DFT results

Hf<sub>3</sub>Se<sub>5</sub>Te, two-dimensional structure by HSE06@PBE → ionization energy 5.7 eV
MoSe2, sheet by revPBE → ionization energy 5.4 eV
gallium(II) selenide (GaSe), two-dimensional structure, +0.75% biaxial strain in its plane by SCAN → ionization energy 6.0 eV
TiSn2S6, sheet, +0.75% biaxial strain in its plane by TPSS → ionization energy 6.6 eV
Bi<sub>3</sub>SbTe<sub>6</sub>, two-dimensional structure by hybrid DFT (HSE06) → ionization energy 5.6 eV
MoS2, sheet by DFT (LDA) → ionization energy 6.2 eV
In2GaSe3, sheet, -0.5% uniaxial strain along a shortest lattice vector by DFT-PBEsol → ionization energy 5.9 eV
GaSSeTl, two-dimensional structure by DFT-PBE (remark: doubtful) → ionization energy 6.6 eV
MoSe<sub>4</sub>W, two-dimensional structure by PW91 → ionization energy 5.3 eV
MoO<sub>6</sub>W, two-dimensional structure, +1% uniaxial strain in its plane, at right angles to a shortest lattice vector by DFT-PBEsol (remark: doubtful) → ionization energy 8.6 eV
Ga4Te2SeS, freestanding sheet, uniaxial strain of +1% parallel to the shortest primitive vector by DFT-PBE (remark: doubtful) → ionization energy 5.6 eV
SSeZr, two-dimensional structure, on the lattice of SnSSe by DFT-PBEsol (remark: doubtful) → ionization energy 5.9 eV
boron nitride (BN), two-dimensional structure by DFT-PBE → ionization energy 5.8 eV
GeS, sheet, +1.2% biaxial strain in its plane by WC → ionization energy 4.9 eV
germanium monotelluride (GeTe), two-dimensional structure by DFT-PBEsol → ionization energy 4.1 eV
PbHgSe2, sheet, +1.5% biaxial strain in its plane by DFT (LDA) (remark: doubtful) → ionization energy 6.0 eV
indium(II) sulfide (InS), two-dimensional structure by PW91+SOC → ionization energy 5.8 eV
Bi<sub>2</sub>GaSbTe<sub>6</sub>, two-dimensional structure, on the lattice of Bi2InSbTe6 by DFT-PBEsol → ionization energy 5.1 eV
ClPW, two-dimensional structure by DFT-PBE (remark: doubtful) → ionization energy 6.3 eV
MoS<sub>4</sub>W, two-dimensional structure by DFT-PBE → ionization energy 5.8 eV
Hf<sub>4</sub>S<sub>5</sub>Se<sub>3</sub>, two-dimensional structure, +2.4% biaxial strain in its plane by RPBE → ionization energy 6.0 eV
S<sub>4</sub>SnZr, two-dimensional structure, +2.4% uniaxial strain in its plane, at right angles to a shortest lattice vector by rev-vdW-DF2 → ionization energy 6.7 eV
BiSbTe<sub>3</sub>, two-dimensional structure by DFT-PBEsol → ionization energy 5.1 eV
W2MoS4Se2, sheet by HSE03 (remark: doubtful) → ionization energy 6.1 eV
In<sub>2</sub>SSe, two-dimensional structure by DFT (LDA) (remark: doubtful) → ionization energy 6.5 eV
SSe<sub>3</sub>Zr<sub>2</sub>, two-dimensional structure by DFT (r2SCAN) → ionization energy 6.1 eV
CdPSe<sub>3</sub>, two-dimensional structure, +1% biaxial strain in its plane by DFT (LDA) → ionization energy 5.8 eV
tungsten telluride (WTe<sub>2</sub>), two-dimensional structure, +0.8% biaxial strain in its plane by DFT-PBE → ionization energy 4.7 eV
MnI2, sheet, +1% uniaxial strain along a shortest lattice vector by DFT-PBEsol → ionization energy 5.4 eV
In<sub>4</sub>S<sub>2</sub>SeTe, two-dimensional structure by HSE06@PBE (remark: doubtful) → ionization energy 6.1 eV
BiCl3, sheet, -1.6% uniaxial strain in its plane, at right angles to a shortest lattice vector by DFT (LDA) → ionization energy 7.8 eV
hafnium disulphide (HfS<sub>2</sub>), two-dimensional structure, +1.5% uniaxial strain in its plane, at right angles to a shortest lattice vector by DFT-PBE → ionization energy 6.5 eV